rev-vdW-DF2 run on the reaction RuCp2* → Ru(Cp)* + (Cp)* on Ru(0001) precovered with 3.8 NH per nm², 1.59 nm² cell (remark: this method missed its lab check on clean surfaces' barriers; the saddle is mainly another motion than the bond's breaking) finished: forward activation barrier from the adsorbed reactant = 1.42 eV, transition-state energy relative to the gas-phase reactant = 0.68 eV
CCSD(T)//PBE0-D3(BJ) run on gas-phase reaction SbEt3 + H2O → SbEt2(OH) + C2H6 (remark: not checked against measurements; the barrier from the reactants' complex may be much higher) finished: HTS − ΣH(separated reactants) at 298 K, one step = 193.9 kJ mol⁻¹